Q: What does rev-vdW-DF2 give for the reaction OH* → H* + O* on Sc/Si-terminated ScSi(010) (axes c < a < b) (remark: the program warned about an electronic state)?
A: The TS O···H distance (bond cleavage) is 1.55 Å, the modulus of the imaginary harmonic frequency of the transition structure on a rigid slab is 857 cm⁻¹, the Q<sub>ads</sub>^TS (Bader, net) is -1.48 e and the ZPE correction to the forward barrier is -0.19 eV.

Q: What does rev-vdW-DF2 give for the OH_ads → H_ads + O_ads step on Si-terminated TiSi<sub>2</sub>(111) with the C54 structure?
A: The TS O···H distance (bond cleavage) is 1.31 Å, the modulus of the imaginary harmonic frequency of the transition structure on a rigid slab is 1404 cm⁻¹, the Q<sub>ads</sub>^TS (Bader, net) is -1.25 e and the ZPE correction to the forward barrier is -0.16 eV.